DFT results

## orthorhombic Ba<sub>3</sub>ZnO<sub>4</sub> (barium zinc oxide) [Pmc2<sub>1</sub>, no. 26], (001) facet
r2SCAN meta-GGA results
surface energy: 0.61 J/m2